Simulation summary

With transition-state theory with Eckart tunneling on ωB97M-V//ωB97X-D3(BJ), we obtain for the gas-phase protolysis SiF4 + HN(CH3)2 → SiF3N(CH3)2 + HF (remark: this method missed its lab check on rates) a log10 of the fraction of collisions leading to reaction at 100 °C (high-pressure limit) of -16.5, a log10 of the fraction of collisions leading to reaction at 200 °C (high-pressure limit) of -14.1, a log10 of the fraction of collisions leading to reaction at 300 °C (high-pressure limit) of -12.4 and a log10 of the fraction of collisions leading to reaction at 400 °C (high-pressure limit) of -11.3.
Calculations on the HfN/o-Hf0.5Zr0.5O2/HfN stack in short circuit ((001)-oriented Pca2_1 film, Hf-terminated (111) electrodes) (8-cation-layer ordered-alloy film, NaCl-type HfN coherently strained to it, single domain, atomically abrupt interfaces, cubic fluorite as the polarization reference) with RPBE on r2SCAN+rVV10 geometries (remark: the same calculation in r2SCAN+rVV10 missed its lab check; the electrode is strained by up to 5.3%; includes any change in the interface's bonding) yield a ferroelectric modulation of the electron barrier height (polarisation away from minus towards the electrode) of 0.49 eV.
With ωB97X-D3(BJ), we obtain for the association complex formed by TiH2Cl2 and BH3 in the gas phase before they exchange ligands to yield TiH3Cl and BH2Cl (singlet state) a Ti-Cl internuclear distance for the bond broken in going from reactants to products of 2.18 Å, a Ti-Cl MBO (bond broken on reaction) of 1.17, a B-H internuclear distance for the bond broken in going from reactants to products of 1.28 Å, a B-H MBO (bond broken on reaction) of 0.63, a Ti-H bond distance (bond that forms during the reaction) of 1.88 Å and a Mayer bond order for the titanium–hydrogen bond established in the course of the reaction of 0.34.
With LAK on r2SCAN geometries, we obtain for an O atom (bonded to 2 In and 1 Zn; to 2 In and 2 Zn without the defect; 2.43 Å from the defect) at an O vacancy holding two H (charge 0; as two H on metals; the missing O was bonded to 2 In and 2 Zn; nearest metals Zn at 1.9 Å, In at 2.2 Å, In at 2.5 Å, Zn at 2.7 Å and Zn at 3.6 Å) in amorphous InZnO_x (In/Zn = 1/5) (remark: such values missed their lab check; a learned potential made the glass) an oxygen-17 quadrupolar coupling C_Q of 4.22 MHz.
Calculations on Al-terminated γ-TiAl(110) with one Al atom replaced by Pd at a depth of 5.5 Å (orientation given in four-atom-cell notation) with BEEF-vdW on rescaled rev-vdW-DF2 geometries (remark: the same calculation in rev-vdW-DF2 missed its lab check on pure metals) yield a substitution energy of Pd for Al relative to bulk Pd and bulk Al of -0.20 eV.
With r²SCAN, we obtain for an O atom (bonded to 3 Ga; 3.21 Å from the defect) at an O vacancy (charge +2; the missing O was bonded to 1 In and 2 Ga; nearest metals Ga at 2.4 Å, In at 2.5 Å, Ga at 2.5 Å, In at 3.1 Å and Ga at 3.6 Å) in amorphous InGaO_x (In/Ga = 1/2) (remark: not checked against measurements; a learned potential made the glass; includes a lasting rearrangement of the glass; without the cell's charged background, about 0.2 eV higher per unit of positive charge; with the core hole its sign may differ) an O 1s BE shift (initial state only) vs. mean O BE of the defect-free film of -0.15 eV and an O 1s BE shift (initial state only, same atom, defective minus pristine) of 0.00 eV.
Calculations on a Zn atom (bonded to 4 O; 3.31 Å from the defect) at interstitial H (charge -1; as H on metal; nearest metals Zn at 1.6 Å, Zn at 1.9 Å, Zn at 2.7 Å, Ga at 2.9 Å and Zn at 3.3 Å) in amorphous indium gallium zinc oxide with an atomic ratio of In:Ga:Zn = 1:3:6 with r²SCAN (remark: such values missed their lab check; a learned potential made the glass; usually not the lowest form at this charge; includes a lasting rearrangement of the glass) yield a C_Q(⁶⁷Zn) of 41.5 MHz and a ηQ of 0.58.
Calculations on the band of the antisymmetric N-H stretch of weakly hydrogen-bonded NH2 bonded to Hf and Si (one mode per cell) at the reacting site after the step N-H* + HfCl4 → N-HfCl3* + HCl on SiO2(101) (α-cristobalite, 4.9 NH2/nm²) (1.6 nm² supercell) with r2SCAN+rVV10 (remark: not checked against measurements; one of several forms of this termination; the product may have lower forms) yield an infrared intensity per cell for polarization perpendicular to the surface of 9.1 km/mol.
With r2SCAN on r2SCAN+rVV10 geometries, we obtain for a C atom (bonded to H and 2 C; C-C 1.39 Å) of intact adsorbed pyridine on bare (10-10) face of GaN (adsorbate coverage of 1.01 per nm²) (remark: less sure, as electrons probably drifted into a level that the hole pulls down) a final-state partial charge on C from Bader analysis, including the charge of the core hole of -1.21 e and a Bader electrons gained by the adsorbate upon core-hole creation (overestimates the charge transfer) of 0.31.
With LDA on r2SCAN+rVV10 geometries, we obtain for ferroelectric orthorhombic (Pca2_1) Hf0.5Zr0.5O2(001) sandwiched between short-circuited Si-terminated CoSi2(001) electrodes (8 cation planes thick, ordered alloy, fluorite-type CoSi2 strained to fit the film, abrupt single-domain model, polarization counted from cubic fluorite, with 1 O added for each outermost cation at its top interface, polarized toward the top interface) (remark: the same calculation in HSE06 missed its lab check; the electrode is strained by up to 5.1%; an electrode reconstructed) a Φn (P pointing away from the interface) of 1.15 eV, an electron SBH at the interface on the head side of the polarization vector of 0.89 eV, an EF − EV at the interface that the polarisation points away from of 2.82 eV and a p-type Schottky barrier with polarisation pointing towards the interface of 3.08 eV.
Calculations on a PKA on the Se sublattice of WSe2 (2H polytype, bonded to 3 W, 150-atom supercell at 0 K, r2SCAN+rVV10 lattice, recoil along [-0.11 -0.89 1 -0.55], 104° off a bond direction, passing 1.2 Å from the Se atom 4.9 Å ahead, single trajectory at 11.9 eV recoil) with r2SCAN molecular dynamics (remark: may be off, as a trajectory didn't conserve energy well) yield a potential energy relative to the perfect crystal at 694.47 fs of 8.69 eV and a potential energy relative to the perfect crystal at 1039.47 fs of 7.90 eV.
With rev-vdW-DF2, we obtain for the reaction Ni(tmeda)* → Ni(CH3N(CH2)CH2CH2N(CH3)CH3)* + H* on Al-terminated NiAl(100) (tmeda: tetramethylethylenediamine) (remark: this method puts whole depositions too far uphill) a ΔE_rxn (species adsorbed separately) of -0.75 eV.
With HSE06 on r2SCAN+rVV10 geometries, we obtain for perovskite CaTiO3 with 6 Ba for Ca and 6 Zr for Ti in 8 formula units (one quasi-random cell, stress-free) (remark: not checked against measurements; the perovskite cell's tilts and polarity may come from its cation order) a ΔEf w.r.t. 0.25 CaTiO3 + 0.75 BaZrO3 (both perovskite) of 210.8 meV per formula unit.
With HSE, we obtain for an Y dopant on a Ge site in α-quartz GeO2 (charge 0, spin 1/2, about C1 symmetry, nucleus: Ge with 4 O at 1.74 Å, 3.69 Å from the atom with the most spin) (remark: a lower, rearranged state exists; the isotropic part lacks core polarization) a ⁷³Ge A-tensor principal component with the smallest absolute value of 0.50 MHz, a ⁷³Ge principal hyperfine coupling constant of intermediate magnitude of 0.64 MHz and a ⁷³Ge A-tensor eigenvalue of largest magnitude of 0.67 MHz.
Calculations on a surface Ti atom (bonded to 8 Si, and to N of the adsorbate; 0.1 Å above the adsorbate-free surface's top heavy atom; one of 2 alike) beside intact adsorbed HfCp(NMe2)3 on clean C54 TiSi2(001) surface (adsorbate coverage of 0.64 per nm²) with PBEsol ΔSCF on r2SCAN+rVV10 geometries (remark: its lab check passed, but had no case like this; the thin slab distorts; the surface is metastable, as it has a lower form; partly dissociated, with a bond stretched by over 18%; its calibration, in a metal, may not carry over; at best metastable, as a reacted form is lower) yield a Ti 2p3/2 binding energy (referenced to the Fermi level, calibrated to one measured line) of 454.04 eV.
With HSE06//r2SCAN+rVV10, we obtain for the removal of one surface atom as GeCl2(g) on Ge(110), with one H on each top Ge atom, after adsorbing 2.2 HCl per nm² (1.36 nm² cell) (remark: not checked against measurements; a rebuilt layer, which a real surface needn't reach; an upper bound) a ΔE_removal at the most favorable site found, with any ligands drawn from the surface of 3.14 eV.